First-principles data

magnesium iridium palladium germanide Mg4IrPdGe2 [P-6m2], Sn_Ge (next to 3 Ir), 12.5% Sn-doped | r2SCAN+D3(BJ)-ATM | electronic density of states near the Fermi level (within about 0.4 eV): 0.183 states/eV per atom
Hf2TiSe6 [P-31m] | rev-vdW-DF2 | electronic density of states near the Fermi level (within about 0.4 eV): 0.268 states/eV per atom